Calculations on the gas-phase DEA reaction SiF3(OSiH3) + e⁻ → SiF2(OSiH3)⁻ + F with ωB97M-V//ωB97X-D3(BJ) (remark: not checked against measurements) yield a thermochemical reaction threshold ΔE(0 K) of 4.67 eV. With PBE0-D3(BJ)//ωB97X-D3(BJ), we obtain for dissociative electron attachment to gas-phase Si(SH)2 forming SH⁻ and Si(SH) (remark: not checked against measurements) a thermochemical reaction threshold ΔE(0 K) of 1.34 eV. Calculations on the reaction CHF2CHF2(g) + e⁻ → CHF2⁺(g) + CHF2(g) + 2e⁻ (parent molecule: 1,1,2,2-tetrafluoroethane) with CCSD(T)//ωB97X-D3(BJ) yield a thermochemical reaction threshold ΔE(0 K) of 12.70 eV. With ωB97M-V//ωB97X-D3(BJ), we obtain for the gas-phase dissociative electron attachment e⁻ + GaMe2(Me-amd) → GaMe2 + Me-amd⁻ (Me-amd: N,N'-dimethylacetamidinato) (remark: not checked against measurements) a thermochemical reaction threshold ΔE(0 K) of 2.46 eV. Calculations on the gas-phase dissociative ionization e⁻ + AlMe2(OH) → AlMe(OH)⁺ + CH3 + 2 e⁻ with CCSD(T)//ωB97X-D3(BJ) (remark: not checked against measurements) yield a thermochemical reaction threshold ΔE(0 K) of 10.12 eV. With B2GP-PLYP-D3(BJ)//ωB97X-D3(BJ), we obtain for dissociative electron attachment to gas-phase Hf(SiH3)4 producing Hf(SiH3)3⁻ and SiH3 (remark: not checked against measurements; a ground state's spin is unsure) a thermochemical reaction threshold ΔE(0 K) of 1.00 eV. Calculations on the gas-phase ion-pair formation e⁻ + Hf(SiMe3)Cl3 → Hf(SiMe3)Cl2⁺ (rearranged) + Cl⁻ + e⁻ with B2GP-PLYP-D3(BJ)//ωB97X-D3(BJ) (remark: not checked against measurements) yield a thermochemical reaction threshold ΔE(0 K) of 8.11 eV. Calculations on the gas-phase dissociative electron attachment e⁻ + ZnMe(OiPr) → Zn(OiPr) + CH3⁻ with r2SCAN-D4//ωB97X-D3(BJ) (remark: not checked against measurements) yield a thermochemical reaction threshold ΔE(0 K) of 3.12 eV. With B2GP-PLYP-D3(BJ)//ωB97X-D3(BJ), we obtain for the gas-phase EI fragmentation pathway HfFCl3 + e⁻ → HfFCl2 + Cl⁺ + 2e⁻ (remark: not checked against measurements) a thermochemical reaction threshold ΔE(0 K) of 18.15 eV. With ωB97M-V//ωB97X-D3(BJ), we obtain for ion-pair production in the gas phase (e + SnCl3(NCO) → SnCl2(NCO)⁺ + Cl⁻ + e) (remark: not checked against measurements) a thermochemical reaction threshold ΔE(0 K) of 8.63 eV. With ωB97M-V//ωB97X-D3(BJ), we obtain for the gas-phase dissociative electron attachment e⁻ + Rh(NMe2)3 → Rh(NMe2)2⁻ + NMe2 (remark: not checked against measurements; a ground state's spin is unsure; spin-contaminated) a thermochemical reaction threshold ΔE(0 K) of 1.21 eV. Calculations on the gas-phase dissociative electron attachment e⁻ + V(SH)4 → V(SH)3 + SH⁻ with r2SCAN-D4//ωB97X-D3(BJ) (remark: not checked against measurements) yield a thermochemical reaction threshold ΔE(0 K) of 0.67 eV.